DFT results

Q: What does MS-B86bl give for tetragonal Ti5AgAl4 (P4/mmm, tetragonal)?
A: The density of states within about 0.4 eV of the Fermi level is 0.859 states/eV per atom.